Calculated properties

We ran MACE-MPA-0 (machine-learned potential) on AlNi2Ca2 in Immm and found that its bulk modulus is 45 GPa.
When Pd4Lu in I4/m is calculated with PET-OMAD-S (machine-learned potential), the bulk modulus is 147 GPa.
When Cs2SrClI3 in Immm is calculated with PET-OMat-S (machine-learned potential), the bulk modulus is 11 GPa.
We ran PET-OMat-S (machine-learned potential) on Ga4NAs2Sb in R3m and found that its bulk modulus is 59 GPa.